| Compound | Symmetry | System | Method | Remark | Relative energy vs. the P6/mmm ordering with 67% heteroatomic pairs [meV/atom] |
|---|---|---|---|---|---|
| MgLu2B6 | P6/mmm | P6/mmm order with 33% unlike pairs | WC | doubtful: it includes the strain energy of another functional's geometry | 8.293 |